Calculated properties

Within HSE06 hybrid DFT, a randomly substituted solid solution of Sb1.5Bi0.5S3 (space group Pnma) is found to have a theoretical energy gap including spin-orbit interaction of 1.71 eV, a theoretical minimum vertical gap between the valence and conduction bands of 1.96 eV, a theoretical band-gap bowing of 0.09 eV and an optical bowing coefficient including spin–orbit interaction of 0.44 eV.

Ca vacancy in SrCa3Hf4O12 (space group Pm) (site 1b at 0.5 0.5 0.41) was studied in HSE06 hybrid DFT, where its (+2/−2) CTL above the VBM equals 1.23 eV and its (+2/−2) CTL below the CBM equals 4.84 eV.